Simulation summary

r2SCAN0 gives monoclinic MgAl$_{15}$Hf$_{7}$O$_{36}$(PO$_{4}$) (Pm) a volume of 11.0 Å3/atom.